Computed values

In4SbAs2P in P-42m, #111 by DFT-LDA (remark: doubtful) => shear modulus (Hill average) 23.65 GPa, Young's modulus (Hill average) 62.43 GPa, Poisson's ratio (Hill average) 0.320, Vickers hardness (empirical estimate) 3.571 GPa, longitudinal speed of sound in a polycrystal 4.005 km/s, transverse speed of sound in a polycrystal 2.061 km/s
Cd2Zn3S3Te2 in R3m by PET-OMat-S (machine-learned potential) => shear modulus (Hill average) 19.52 GPa, Young's modulus (Hill average) 51.54 GPa, elastic constant C11 69.64 GPa, elastic constant C12 34.74 GPa, elastic constant C13 32.18 GPa, elastic constant C33 95.72 GPa
Cd3HgSeS3 in Pm by Stillinger-Weber (force field) => shear modulus (Hill average) 34.19 GPa, Young's modulus (Hill average) 86.37 GPa, highest zone-centre vibration of the computed cell 368.8 cm⁻¹, energy of mixing from Cd3HgSe4 and Cd3HgS4 in the Pm structure 1.852 meV/atom
Al3Ga3As5P in Cm, #8 by GFN1-xTB (tight binding) => shear modulus (Hill average) 30.40 GPa, Young's modulus (Hill average) 78.57 GPa, highest zone-centre vibration of the computed cell 380.2 cm⁻¹, energy of mixing from GaAlAs2 and GaAlP2 in the P1 structure -12.23 meV/atom, Poisson's ratio (Hill average) 0.292, Vickers hardness (empirical estimate) 4.590 GPa